Crystal	Space group	Method	Result
Ta2Au	I4/mmm	r²SCAN	spectral width of the hyperbolic regime 0.00 eV; absorptive part ε2 of the interband dielectric function averaged from 800 to 2500 nm 28
tetragonal MgNiAl5	P4/mmm, No. 123	r²SCAN	abs. cross section per particle volume (small sphere in water, 400–700 nm) 9.8 μm²/μm³; abs. cross section per particle volume (small sphere in water, 700–1350 nm) 2.9 μm²/μm³